First-principles data

At the DFT-PBEsol level, S2 V1 [P42/mnm, No. 136] shows a density of 3.817 g/cm³, a mean distance to the nearest neighbour of 2.273 Å, a lattice constant a of 5.659 Å, a lattice constant c of 3.127 Å and a mean distance from the S site to its 3 nearest neighbours of 2.299 Å.
According to MACE-MPA-0 (machine-learned potential), Ag2 Cd1 Sn1 Te4 [I-42m, No. 121] (remark: without LO-TO splitting) has a highest zone-center phonon frequency of 160 cm⁻¹.
According to DFT-r2SCAN, Ba1 In1 Pd1 [P-6m2, No. 187] has a lattice constant a of 4.706 Å, a lattice constant c of 4.758 Å, a density of 6.523 g/cm³ and a mean distance to the nearest neighbour of 3.015 Å.
According to DFT (LDA), Br5 Cl1 Cs2 Po1 [I4mm, No. 107] (remark: doubtful: it includes the strain energy of another functional's geometry) has an energy of mixing from Cs2PoBr6 and Cs2PoCl6 in the Fm-3m structure of 3.500 meV/atom.